Task: estimate the PBE0-D3(BJ)//ωB97X-D3(BJ) result for the gas-phase dissociative ionization e⁻ + Hf(SiH3)(OMe)3 → Hf(OMe)3 + SiH3⁺ + 2 e⁻ (remark: not checked against measurements).
Answer: thermochemical threshold energy at 0 K 11.07 eV

Task: estimate the PBE0-D3(BJ)//ωB97X-D3(BJ) result for the gas-phase EI fragmentation IrBr3 + e⁻ → [IrBr2]⁺ + Br + 2e⁻ (remark: not checked against measurements; a ground state's spin is unsure).
Answer: thermochemical threshold energy at 0 K 11.60 eV